Relaxed structures from a DFT study of N on O's site near the interface of amorphous Al2O3 on amorphous In3GaZn2O8

They can include metastable forms and reference structures, such as a clean host or a free molecule. Learned potentials proposed many of the starting structures, and made any amorphous part.

A periodic cell (Al52Ga10In30NO157Zn20, charge -1), relaxed in r2SCAN:
270
Lattice="11 0 0 0 11 0 0 0 26.1985" pbc="T T T"
O 0.362 10.12 0.19
In 8.31 3.482 0.3
O 7.521 9.433 0.255
In 2.541 3.765 0.609
O 5.576 7.105 0.617
Zn 6.868 0.187 0.821
Zn 3.543 0.384 0.761
O 9.256 5.171 0.984
Ga 5.744 5.215 1.056
In 3.495 7.452 1.091
In 9.386 9.132 1.126
O 5.947 3.158 1.152
O 1.342 7.765 1.168
O 3.86 5.212 1.42
In 0.111 6.054 1.423
Zn 0.043 2.475 1.568
O 9.175 2.256 1.71
O 3.284 9.708 1.718
O 3.294 2.069 1.906
Zn 1.345 9.742 1.946
O 1.037 4.013 2.261
O 9.446 7.49 2.437
O 5.855 0.108 2.466
O 0.869 0.84 2.553
O 8.863 10.539 2.6
Zn 8.478 5.7 2.688
In 5.325 2.124 2.825
O 6.545 5.621 2.763
O 3.967 7.3 3.146
Zn 4.158 5.222 3.417
Ga 10.352 0.135 3.507
Ga 2.348 1.576 3.463
Zn 8.879 2.755 3.531
In 4.33 9.506 3.538
O 0.604 6.548 3.617
O 0.261 9.476 3.629
O 7.167 1.99 3.946
O 9.466 4.528 4.024
Ga 10.212 7.749 4.142
O 4.735 3.562 4.225
O 6.188 8.952 4.218
In 7.307 10.727 4.196
O 3.61 0.443 4.26
In 0.68 4.474 4.317
Zn 2.353 7.168 4.29
O 10.029 1.52 4.618
In 6.476 6.916 4.575
O 2.693 5.332 4.822
O 1.8 2.62 4.874
O 8.577 7.169 5.058
O 3 8.777 5.2
Zn 1.217 9.515 5.373
In 6.367 2.913 5.649
O 8.874 10.186 5.634
O 6.898 5.024 5.687
O 10.894 8.129 5.901
Zn 4.37 0.539 6.046
O 6.416 0.536 6.026
In 9.007 5.03 6.083
In 3.213 3.923 6.171
O 0.158 4.898 6.309
O 5.205 6.971 6.264
In 9.196 1.063 6.526
Zn 1.239 1.623 6.51
O 4.568 2.405 6.624
O 8.175 2.989 6.78
O 1.221 10.702 6.848
In 8.94 8.449 6.92
Zn 0.448 6.619 7.084
In 3.96 8.325 7.115
Zn 5.922 5.533 7.323
O 10.666 2.075 7.461
O 4.362 10.361 7.609
O 2.179 2.887 7.716
O 9.417 6.455 7.672
O 1.865 7.823 7.841
O 4.24 4.755 8.073
O 7.22 8.79 8.059
In 6.504 10.821 8.053
Ga 0.982 9.52 8.216
O 8.44 0.615 8.482
In 4.038 2.596 8.714
O 10.245 9.164 8.774
O 5.999 1.795 8.937
In 7.842 2.85 8.891
O 6.907 4.885 8.918
In 0.422 3.078 9.05
O 4.43 8.111 9.235
Zn 8.691 5.707 9.301
O 9.534 3.96 9.744
Zn 2.411 7.591 9.785
O 1.861 9.722 9.835
In 4.004 10.169 9.875
O 3.294 1.127 9.997
In 4.918 5.258 10.041
In 6.657 8.269 10.027
O 6.124 10.314 10.212
In 9.281 0.227 10.36
O 10.917 1.449 10.373
O 1.828 3.807 10.369
Ga 10.252 8.188 10.405
O 0.629 7.009 10.548
O 8.614 7.298 10.464
Zn 1.54 0.496 10.682
O 4.624 3.324 10.746
Zn 5.99 1.716 10.945
O 7.992 1.867 10.913
O 3.294 6.365 11.03
O 6.116 6.53 11.143
Ga 2.984 2.852 11.59
O 10.021 9.644 11.591
In 1.462 5.42 11.707
In 9.34 3.182 11.866
O 3.785 9.496 11.984
Zn 8.085 6.53 12.25
O 2.085 1.415 12.325
In 4.618 7.487 12.306
O 10.866 4.412 12.593
O 7.975 4.647 12.601
O 6.352 8.65 12.605
O 5.292 1.284 12.672
O 2.809 4.217 12.837
Zn 5.477 10.386 12.808
O 9.897 1.553 13.206
Ga 0.726 1.282 13.545
O 8.86 7.76 13.518
Ga 10.282 9.213 13.48
In 2.392 9.262 13.529
O 0.659 7.902 13.67
O 3.481 7.427 13.988
O 5.64 4.001 14.148
Ga 5.803 2.15 14.186
Zn 3.859 4.763 14.23
N 0.844 10.533 14.201
Al 0.041 4.174 14.319
Al 7.511 4.263 14.262
O 7.612 2.475 14.504
In 7.253 8.62 14.551
O 6.255 10.454 14.653
O 0.813 2.671 14.769
O 1.201 5.346 14.879
O 9.27 9.944 14.936
O 9.438 4.498 15.034
In 9.052 1.116 15.195
Al 0.73 7.002 15.176
O 7.26 5.689 15.384
O 2.996 9.406 15.627
O 5.138 1.607 15.87
O 3.974 5.753 15.902
Al 3.639 7.675 15.866
O 5.59 7.673 15.898
Al 8.937 5.912 16.017
O 10.151 7.222 15.989
Al 1.581 10.428 15.986
Al 6.023 0.088 16.253
O 2.851 3.456 16.342
Al 5.709 5.842 16.374
O 1.945 7.077 16.427
Al 9.662 8.935 16.407
Al 2.21 5.173 16.517
Al 1.146 2.538 16.555
O 10.258 1.969 16.747
O 7.993 8.454 16.676
O 7.693 0.418 16.769
O 1.921 0.96 16.769
Al 4.412 2.872 16.932
O 0.223 9.655 16.934
O 0.459 4.193 17.139
O 5.649 4.156 17.205
O 5.418 9.87 17.377
Al 9.696 3.508 17.466
Al 6.421 8.267 17.467
O 8.814 5.101 17.584
O 7.941 2.848 17.887
O 3.922 7.759 17.875
O 6.547 6.377 17.963
Al 7.169 4.424 18.122
Al 7.829 1.178 18.345
O 2.437 5.266 18.325
O 2.556 10.208 18.334
O 4.13 1.941 18.399
Al 4.059 9.408 18.383
Al 2.479 1.031 18.648
O 1.346 2.46 18.722
Al 0.815 9.573 18.651
Al 2.65 6.928 18.796
Al 1.042 4.321 19.006
O 6.4 0.566 19.212
O 1.27 7.947 19.155
O 6.738 8.541 19.234
O 10.091 9.043 19.245
O 10.106 3.424 19.269
O 9.24 0.826 19.369
Al 10.811 1.786 19.53
O 10.976 5.69 19.506
O 0.68 0.136 19.577
Al 7.149 6.815 19.663
Al 4.982 1.519 19.934
O 7.415 4.72 19.884
Al 10.614 7.399 19.9
Al 9.356 5.008 19.988
O 8.856 6.787 20.027
O 4.491 9.371 20.174
Al 6.331 9.979 20.314
Al 9.44 10.301 20.26
O 3.284 0.875 20.406
O 3.391 6.759 20.431
O 1.839 4.229 20.8
O 5.814 2.837 20.914
O 5.88 6.4 20.862
O 7.931 10.154 21.09
Al 4.751 7.758 21.244
O 0.396 1.87 21.266
Al 6.055 4.651 21.281
O 5.502 0.362 21.43
Al 0.895 0.156 21.451
Al 2.896 5.47 21.513
Al 3.731 10.481 21.493
O 0.071 7.428 21.627
O 2.03 9.803 21.567
O 9.693 4.672 21.719
O 10.358 10.369 21.753
Al 1.364 3.066 22.037
O 6.106 8.752 21.979
Al 6.368 1.721 22.235
O 4.306 4.575 22.164
Al 1.651 8.119 22.37
Al 0.088 5.745 22.518
O 3.577 8.207 22.566
O 8.069 2.125 22.682
O 1.869 6.273 22.694
Al 7.526 9.463 22.658
O 7.1 4.759 22.805
Al 8.661 3.856 22.893
O 2.747 2.383 22.968
O 0.651 4.041 23.262
O 3.905 10.862 23.329
Al 10.432 9.956 23.447
O 0.957 0.397 23.454
Al 4.088 3.415 23.497
O 8.963 8.832 23.485
O 5.53 2.373 23.669
O 6.998 10.933 23.65
Al 2.594 0.863 23.882
O 0.721 8.766 23.869
O 10.134 5.948 23.992
O 4.978 6.359 24.106
Al 8.296 1.172 24.217
Al 6.531 5.689 24.229
Al 4.098 7.822 24.19
Al 5.337 10.71 24.368
O 9.252 3.514 24.535
Al 9.281 7.354 24.483
O 9.756 0.259 24.567
O 7.559 7.037 24.826
O 5.339 9.009 24.819
Al 10.957 4.091 24.871
Al 0.445 0.697 25.343
O 3.978 3.395 25.279
O 2.789 8.014 25.341
O 2.278 0.769 25.57
O 7.411 1.733 25.643
Al 5.646 2.574 25.592
O 6.568 4.535 25.57
Al 0.997 8.43 25.64
O 5.137 0.725 25.819
O 0.305 2.442 25.792
Al 6.536 8.143 25.811
O 10.224 7.836 25.882
O 1.037 5.016 25.958

A periodic cell (Al52Ga10In30NO157Zn20, charge -1), relaxed in r2SCAN:
270
Lattice="11 0 0 0 11 0 0 0 26.1985" pbc="T T T"
O 7.541 9.468 0.246
O 0.337 10.065 0.208
In 8.247 3.509 0.391
In 2.557 3.742 0.646
O 5.55 7.162 0.636
Zn 6.933 0.23 0.812
Zn 3.602 0.335 0.774
O 9.226 5.174 1.014
Ga 5.736 5.266 1.05
In 3.471 7.452 1.1
In 9.396 9.105 1.087
O 5.973 3.183 1.15
O 1.318 7.729 1.155
O 3.857 5.216 1.416
In 0.09 6.026 1.418
Zn 0.049 2.406 1.628
O 9.18 2.233 1.712
O 3.275 9.672 1.738
O 3.293 2.031 1.911
Zn 1.34 9.717 1.96
O 1.041 3.966 2.266
O 5.855 0.103 2.429
O 9.45 7.484 2.408
O 0.868 0.784 2.573
O 8.859 10.513 2.579
Zn 8.466 5.714 2.727
In 5.335 2.113 2.796
O 6.532 5.629 2.756
O 3.935 7.265 3.16
Zn 4.142 5.194 3.424
Ga 10.329 0.082 3.526
Ga 2.347 1.54 3.477
Zn 8.874 2.72 3.539
O 0.578 6.504 3.604
O 0.251 9.432 3.632
In 4.291 9.454 3.569
O 7.163 1.963 3.937
O 9.45 4.496 4.021
Ga 10.201 7.725 4.121
O 4.727 3.528 4.194
O 6.162 8.923 4.211
In 7.276 10.702 4.164
O 3.572 0.379 4.269
In 0.66 4.431 4.312
Zn 2.315 7.122 4.293
O 10.041 1.498 4.611
In 6.441 6.887 4.579
O 2.667 5.287 4.816
O 1.781 2.58 4.886
O 8.556 7.131 5.011
O 2.943 8.726 5.212
Zn 1.179 9.493 5.39
In 6.319 2.882 5.626
O 8.863 10.167 5.581
O 6.875 4.997 5.68
O 10.861 8.088 5.893
Zn 4.33 0.498 6.049
O 6.363 0.495 5.992
In 8.982 4.968 6.08
In 3.141 3.91 6.215
O 5.131 6.896 6.231
O 0.139 4.862 6.297
In 9.188 1.04 6.503
Zn 1.182 1.61 6.534
O 4.515 2.379 6.598
O 8.124 2.944 6.751
In 8.905 8.406 6.861
O 1.122 10.678 6.864
Zn 0.402 6.574 7.082
In 3.897 8.244 7.11
Zn 5.876 5.485 7.314
O 10.608 2.114 7.46
O 4.321 10.277 7.582
O 2.133 2.844 7.749
O 9.377 6.41 7.657
O 1.797 7.774 7.857
O 7.163 8.71 7.952
In 6.459 10.747 8.005
O 4.174 4.724 8.055
Ga 0.925 9.481 8.225
O 8.39 0.546 8.41
In 4.013 2.529 8.691
O 10.175 9.121 8.764
O 5.962 1.71 8.913
In 7.781 2.782 8.857
O 6.827 4.838 8.91
In 0.379 3.047 9.109
O 4.405 7.994 9.2
Zn 8.638 5.608 9.265
O 9.435 3.863 9.722
Zn 2.25 7.535 9.82
O 1.819 9.637 9.838
O 3.296 1.016 9.915
In 6.568 8.14 9.895
In 3.979 10.066 9.859
In 4.771 5.248 10.034
O 6.11 10.184 10.16
In 9.246 0.122 10.258
O 10.896 1.315 10.294
Ga 10.134 8.075 10.347
O 1.788 3.857 10.388
O 8.491 7.201 10.418
Zn 1.555 0.459 10.643
O 0.502 6.921 10.598
O 4.591 3.274 10.686
Zn 5.927 1.645 10.918
O 7.938 1.725 10.879
O 3.18 6.373 11.056
O 5.996 6.492 11.156
O 9.832 9.524 11.533
Ga 2.954 2.899 11.562
In 9.197 3.044 11.872
In 1.395 5.415 11.899
O 3.75 9.508 11.977
O 2.081 1.443 12.234
Zn 7.847 6.416 12.177
In 4.489 7.476 12.333
O 10.762 4.197 12.444
O 7.887 4.554 12.633
O 5.322 1.221 12.677
O 6.255 8.562 12.697
O 2.937 4.231 12.814
Zn 5.479 10.329 12.805
O 9.963 1.505 13.22
Ga 9.972 8.951 13.324
O 8.705 7.561 13.512
Ga 0.815 1.372 13.553
O 0.606 8.177 13.631
In 2.405 9.47 13.624
O 3.389 7.582 14.033
Ga 5.876 2.024 14.21
Al 10.943 4.211 14.181
O 1.016 5.565 14.206
O 5.64 3.871 14.27
Al 7.477 4.202 14.313
Zn 3.812 4.482 14.403
O 7.678 2.408 14.493
N 1.134 10.833 14.458
In 7.156 8.543 14.591
O 0.913 2.848 14.684
O 6.314 10.469 14.673
O 9.331 9.886 14.82
Al 0.744 7.06 14.992
O 9.435 4.481 15.082
In 9.161 1.061 15.161
O 7.254 5.685 15.382
O 3.054 9.401 15.825
O 5.225 1.57 15.94
O 4.016 5.788 15.91
O 10.191 7.253 15.882
Al 3.615 7.672 15.88
O 5.61 7.692 15.947
Al 8.946 5.976 15.971
Al 1.726 10.536 16.164
Al 6.129 0.067 16.296
O 2.988 3.524 16.255
O 1.902 6.929 16.291
Al 9.74 8.96 16.334
Al 1.203 2.614 16.432
Al 5.734 5.869 16.401
O 10.366 2.056 16.66
Al 2.336 5.2 16.671
O 8.061 8.45 16.652
O 7.821 0.394 16.776
O 2.018 1.122 16.886
Al 4.518 2.877 16.946
O 0.635 4.284 17.039
O 0.244 9.725 16.971
O 5.701 4.194 17.232
Al 9.757 3.583 17.36
O 5.487 9.861 17.413
Al 6.505 8.281 17.498
O 8.876 5.177 17.559
O 8.013 2.899 17.803
O 3.867 7.753 17.895
O 6.593 6.413 17.978
Al 7.239 4.469 18.111
Al 7.896 1.241 18.321
Al 4.045 9.428 18.321
O 2.565 10.293 18.34
O 2.527 5.297 18.436
O 4.181 2.051 18.451
Al 2.532 1.148 18.707
Al 0.823 9.637 18.689
O 1.411 2.564 18.859
Al 2.682 6.964 18.934
Al 1.085 4.367 19.065
O 6.445 0.641 19.161
O 10.17 3.499 19.169
O 1.305 8.007 19.172
O 6.801 8.565 19.255
O 10.124 9.097 19.292
O 9.284 0.913 19.372
O 0.023 5.76 19.447
O 0.694 0.202 19.613
Al 10.853 1.866 19.557
Al 7.189 6.836 19.693
O 7.466 4.756 19.873
Al 9.41 5.047 19.936
Al 10.64 7.449 19.907
Al 5.048 1.585 19.963
O 8.899 6.817 20.04
O 4.512 9.399 20.144
Al 6.354 10.035 20.27
Al 9.47 10.381 20.263
O 3.326 0.94 20.424
O 3.4 6.803 20.543
O 1.811 4.334 20.907
O 5.904 6.429 20.876
O 5.878 2.875 20.966
O 7.946 10.231 21.061
O 0.388 1.923 21.309
Al 6.111 4.675 21.311
Al 4.792 7.81 21.278
O 5.55 0.405 21.388
Al 0.904 0.206 21.485
Al 3.762 10.526 21.47
O 9.805 4.647 21.628
Al 2.913 5.523 21.641
O 0.12 7.444 21.628
O 2.049 9.854 21.57
O 10.362 10.421 21.772
O 6.129 8.814 21.99
Al 1.348 3.114 22.089
O 4.333 4.604 22.215
Al 6.472 1.72 22.288
Al 1.67 8.169 22.39
Al 0.08 5.767 22.519
O 3.59 8.27 22.586
Al 7.529 9.587 22.645
O 8.137 2.293 22.688
O 7.153 4.863 22.829
O 1.855 6.318 22.811
O 2.735 2.424 23.013
Al 8.788 4.088 22.969
O 0.613 4.059 23.338
O 3.957 10.922 23.296
O 0.984 0.428 23.459
Al 4.112 3.418 23.514
O 8.934 8.896 23.485
Al 10.404 9.991 23.455
O 7.016 0.089 23.581
O 5.559 2.402 23.687
O 9.793 5.892 23.775
Al 2.626 0.867 23.886
O 0.707 8.807 23.869
O 4.959 6.423 24.122
Al 8.482 1.464 24.25
Al 6.512 5.755 24.239
Al 4.103 7.899 24.211
Al 5.387 10.792 24.345
Al 9.205 7.375 24.428
O 9.793 0.313 24.587
O 9.309 3.362 24.599
O 5.343 9.091 24.825
O 7.512 7.103 24.855
Al 0.037 3.852 24.965
O 3.98 3.389 25.3
O 2.78 8.045 25.349
Al 0.505 0.608 25.36
O 2.328 0.627 25.566
Al 5.657 2.582 25.593
O 6.565 4.595 25.578
Al 0.985 8.405 25.628
O 7.429 1.777 25.657
O 5.162 0.757 25.825
O 10.226 7.767 25.807
Al 6.51 8.206 25.832
O 0.428 2.332 25.863
O 0.994 4.953 25.969

A periodic cell (Al52Ga10In30NO157Zn20, charge -1), relaxed in r2SCAN:
270
Lattice="11 0 0 0 11 0 0 0 26.1985" pbc="T T T"
O 7.525 9.476 0.243
O 0.317 10.074 0.206
In 8.239 3.522 0.374
In 2.547 3.75 0.645
O 5.537 7.175 0.628
Zn 6.898 0.236 0.79
Zn 3.568 0.345 0.758
O 9.217 5.182 1.017
Ga 5.728 5.282 1.038
O 5.958 3.198 1.139
In 3.455 7.465 1.092
O 1.297 7.737 1.147
In 9.38 9.101 1.08
O 3.848 5.225 1.416
In 0.084 6.025 1.415
Zn 0.039 2.406 1.626
O 9.166 2.248 1.706
O 3.261 9.682 1.737
O 3.285 2.031 1.921
Zn 1.322 9.713 1.963
O 1.03 3.974 2.267
O 5.854 0.116 2.431
O 9.454 7.49 2.42
O 0.861 0.785 2.579
O 8.872 10.501 2.594
O 6.53 5.638 2.747
Zn 8.471 5.71 2.735
In 5.336 2.126 2.791
O 3.915 7.276 3.158
Zn 4.131 5.196 3.42
Ga 10.336 0.071 3.546
Ga 2.343 1.528 3.49
Zn 8.871 2.725 3.537
O 0.576 6.507 3.618
In 4.28 9.45 3.571
O 0.275 9.432 3.675
O 7.159 1.967 3.944
O 9.451 4.497 4.036
Ga 10.211 7.734 4.136
O 4.723 3.533 4.205
O 6.16 8.925 4.199
In 7.283 10.701 4.16
O 3.557 0.358 4.292
In 0.658 4.431 4.326
Zn 2.31 7.121 4.309
O 10.037 1.5 4.612
In 6.448 6.887 4.566
O 2.666 5.281 4.822
O 1.775 2.565 4.907
O 8.561 7.137 5.027
O 2.943 8.709 5.253
Zn 1.184 9.487 5.459
In 6.33 2.879 5.639
O 8.877 10.16 5.588
O 6.891 4.992 5.666
O 10.855 8.086 5.934
O 6.393 0.476 6.009
Zn 4.367 0.462 6.055
In 8.987 4.974 6.106
In 3.164 3.882 6.198
O 5.174 6.909 6.237
O 0.134 4.875 6.313
In 9.2 1.047 6.504
Zn 1.199 1.593 6.585
O 4.528 2.344 6.595
O 8.137 2.951 6.763
In 8.897 8.393 6.862
O 1.099 10.657 6.951
Zn 0.398 6.574 7.131
In 3.908 8.212 7.137
Zn 5.93 5.499 7.314
O 10.615 2.122 7.487
O 4.372 10.241 7.594
O 9.379 6.423 7.706
O 2.155 2.845 7.768
O 1.784 7.771 7.928
O 4.221 4.704 8.018
O 7.23 8.707 8.041
In 6.499 10.739 8.035
Ga 0.915 9.471 8.333
O 8.424 0.546 8.404
In 4.045 2.518 8.687
O 6.01 1.724 8.915
In 7.833 2.801 8.877
O 6.881 4.876 8.914
O 10.189 9.181 9.004
In 0.39 3.068 9.134
O 4.474 7.937 9.205
Zn 8.688 5.656 9.362
O 9.458 3.88 9.771
In 4.024 10.017 9.846
O 3.364 0.975 9.886
Zn 2.278 7.519 9.881
O 1.873 9.624 9.913
In 4.785 5.279 9.985
In 6.667 8.12 9.992
In 9.351 0.087 10.211
O 6.145 10.161 10.207
O 10.966 1.327 10.327
O 1.794 3.904 10.398
Zn 1.641 0.499 10.646
O 8.574 7.197 10.64
Ga 10.192 8.141 10.637
O 4.606 3.299 10.675
O 0.537 6.943 10.706
Zn 5.961 1.679 10.908
O 7.992 1.67 10.871
O 3.226 6.349 11.074
O 6.059 6.417 11.171
Ga 2.984 2.983 11.567
O 9.948 9.659 11.731
In 1.367 5.421 11.949
In 9.183 2.956 11.955
O 3.876 9.412 11.956
O 2.17 1.492 12.248
In 4.613 7.388 12.35
Zn 7.846 6.336 12.364
O 10.8 4.025 12.509
O 5.332 1.098 12.595
O 6.467 8.509 12.629
Zn 5.677 10.249 12.582
O 7.836 4.42 12.686
O 2.895 4.262 12.854
O 10.009 1.369 13.299
Ga 0.887 1.498 13.542
Ga 10.617 9.818 13.512
In 2.559 9.38 13.584
O 0.651 8.26 13.678
O 3.504 7.515 14.013
O 0.901 5.643 14.121
O 8.439 6.96 14.104
Ga 5.822 1.756 14.213
O 5.466 3.602 14.177
Al 10.963 4.2 14.247
Al 7.202 4.028 14.281
N 1.113 10.792 14.266
O 7.613 2.288 14.452
Zn 3.736 4.342 14.481
In 7.254 8.598 14.591
O 6.298 10.495 14.66
O 0.969 2.857 14.758
O 9.324 9.897 14.854
Al 0.674 7.098 15.005
O 9.526 4.376 15.247
In 9.13 1.114 15.272
O 7.094 5.3 15.521
Al 8.819 6.016 15.708
O 3.042 9.395 15.71
O 3.986 5.743 15.91
Al 3.636 7.638 15.857
O 5.621 7.64 15.931
O 5.191 1.504 15.99
O 10.195 7.245 15.967
Al 1.703 10.498 16.074
O 1.913 6.931 16.228
Al 6.126 0.028 16.33
O 2.98 3.5 16.308
Al 9.72 8.914 16.361
Al 5.664 5.819 16.465
Al 1.218 2.618 16.552
O 10.379 2.081 16.713
Al 2.329 5.212 16.68
O 8.027 8.529 16.679
O 7.799 0.4 16.81
O 2.009 1.058 16.789
O 0.255 9.723 16.895
Al 4.501 2.833 16.991
O 0.653 4.352 16.996
Al 9.744 3.739 17.168
O 5.597 4.169 17.375
O 5.464 9.822 17.407
O 8.833 5.286 17.497
Al 6.485 8.252 17.489
O 8.008 2.937 17.718
O 3.835 7.751 17.864
Al 7.247 4.507 18.038
O 6.537 6.424 17.987
Al 7.865 1.309 18.319
Al 4.05 9.404 18.348
O 2.573 10.257 18.29
O 2.508 5.317 18.437
O 4.12 1.969 18.458
Al 0.819 9.644 18.625
Al 2.48 1.087 18.68
O 1.395 2.576 18.679
Al 2.655 6.977 18.926
Al 1.036 4.397 19.015
O 10.178 3.559 19.072
O 1.282 8.027 19.144
O 6.422 0.663 19.154
O 10.11 9.139 19.229
O 9.263 0.946 19.349
O 6.768 8.565 19.256
Al 10.819 1.907 19.428
O 0.015 5.801 19.442
O 0.726 0.248 19.49
Al 7.169 6.832 19.683
O 7.455 4.77 19.835
Al 9.389 5.075 19.865
Al 10.611 7.482 19.878
Al 5.001 1.577 19.97
O 8.879 6.851 20.023
O 4.493 9.399 20.147
Al 9.429 10.403 20.221
Al 6.335 10.042 20.258
O 3.25 0.927 20.447
O 3.384 6.821 20.53
O 1.799 4.32 20.854
O 5.89 6.431 20.876
O 5.849 2.874 20.955
O 7.924 10.252 21.048
O 0.395 1.947 21.192
Al 6.104 4.673 21.276
Al 4.783 7.807 21.282
Al 0.921 0.236 21.376
O 5.512 0.406 21.377
O 2.016 9.845 21.528
Al 3.732 10.51 21.475
O 9.778 4.663 21.575
Al 2.889 5.516 21.598
O 0.084 7.484 21.603
O 10.373 10.457 21.694
Al 1.318 3.119 22.046
O 6.114 8.822 21.991
O 4.307 4.613 22.197
Al 6.449 1.724 22.278
Al 1.642 8.176 22.361
Al 0.039 5.786 22.462
O 3.568 8.289 22.576
Al 7.516 9.604 22.634
O 8.116 2.305 22.669
O 7.133 4.867 22.809
O 1.818 6.317 22.756
Al 8.777 4.109 22.934
O 2.702 2.445 23
O 0.569 4.057 23.297
O 3.923 10.93 23.29
O 0.954 0.449 23.413
O 8.943 8.934 23.448
Al 10.423 10.041 23.388
Al 4.086 3.432 23.498
O 6.986 0.104 23.564
O 5.531 2.409 23.676
O 9.763 5.915 23.728
O 0.698 8.831 23.848
Al 2.589 0.883 23.858
O 4.947 6.443 24.11
Al 8.472 1.491 24.233
Al 6.502 5.771 24.215
Al 4.082 7.913 24.201
Al 5.359 10.807 24.333
Al 9.197 7.408 24.387
O 9.779 0.332 24.555
O 9.291 3.38 24.579
O 7.5 7.133 24.82
O 5.317 9.108 24.824
Al 0.028 3.851 24.939
Al 0.476 0.614 25.349
O 3.962 3.403 25.291
O 2.757 8.047 25.342
O 2.299 0.632 25.541
O 7.412 1.792 25.642
Al 5.639 2.594 25.58
O 6.557 4.62 25.567
Al 0.962 8.419 25.61
O 5.141 0.768 25.82
O 10.207 7.775 25.786
Al 6.494 8.218 25.815
O 0.4 2.335 25.855
O 0.981 4.949 25.955
